Calculations on the CoOI + I⁻ channel of DEA to gaseous CoOI₂ with CCSD(T)//ωB97X-D3(BJ) (remark: not checked against measurements; a ground state's spin is unsure) yield a thermochemical threshold energy at 0 K of -2.39 eV.

With r²SCAN-D4//ωB97X-D3(BJ), we obtain for electron-impact ion-pair formation from gas-phase AsO₂H giving AsO₂⁺ and H⁻ (remark: not checked against measurements) a thermochemical threshold energy at 0 K of 12.47 eV.

Calculations on gas-phase OH⁺ formation via e⁻ + Sc(OH)₂ → Sc(OH) + OH⁺ + 2e⁻ with CCSD(T)//ωB97X-D3(BJ) (remark: not checked against measurements) yield a thermochemical threshold energy at 0 K of 18.07 eV.

With B2GP-PLYP-D3(BJ)//ωB97X-D3(BJ), we obtain for the gas-phase dissociative ionization e⁻ + InMeI2 → InI2 + CH3⁺ + 2 e⁻ (remark: not checked against measurements) a thermochemical threshold energy at 0 K of 12.19 eV.

Calculations on the gas-phase dissociative ionization e⁻ + GeCl2I2 → GeCl2I + I⁺ + 2 e⁻ with r²SCAN-D4//ωB97X-D3(BJ) (remark: not checked against measurements) yield a thermochemical threshold energy at 0 K of 12.71 eV.

With B2GP-PLYP-D3(BJ)//ωB97X-D3(BJ), we obtain for the PbO + O⁻ channel of DEA to gaseous PbO₂ (remark: not checked against measurements) a thermochemical threshold energy at 0 K of 0.17 eV.

With CCSD(T)//ωB97X-D3(BJ), we obtain for electron-impact ion-pair formation from gas-phase SiOCl giving SiCl⁺ and O⁻ (remark: not checked against measurements) a thermochemical threshold energy at 0 K of 11.47 eV.

Calculations on the gas-phase dissociative ionization e⁻ + SnCl3(dmae) → SnCl3 + dmae⁺ (rearranged) + 2 e⁻ (dmae: 2-dimethylaminoethoxo) with PBE0-D3(BJ)//ωB97X-D3(BJ) (remark: not checked against measurements) yield a thermochemical threshold energy at 0 K of 8.48 eV.

Calculations on the gas-phase dissociative ionization e⁻ + BH3 → BH2 + H⁺ + 2 e⁻ with B2GP-PLYP-D3(BJ)//ωB97X-D3(BJ) (remark: not checked against measurements) yield a thermochemical threshold energy at 0 K of 17.98 eV.

With r²SCAN-D4//ωB97X-D3(BJ), we obtain for the gas-phase dissociative ionization e⁻ + AsCl2(NHMe) → AsCl2 + NHMe⁺ (rearranged) + 2 e⁻ (remark: not checked against measurements) a thermochemical threshold energy at 0 K of 8.76 eV.

With B2GP-PLYP-D3(BJ)//ωB97X-D3(BJ), we obtain for the polar dissociation of gaseous AlCl₂(NiPr₂) under electron impact (negative ion: AlCl₂⁻, positive ion: rearranged NiPr₂⁺) (remark: not checked against measurements) a thermochemical threshold energy at 0 K of 6.77 eV.

Calculations on the gas-phase ion-pair formation e⁻ + SnMe2(iPr) → SnMe(iPr)⁺ + CH3⁻ + e⁻ with ωB97M-V//ωB97X-D3(BJ) (remark: not checked against measurements) yield a thermochemical threshold energy at 0 K of 8.99 eV.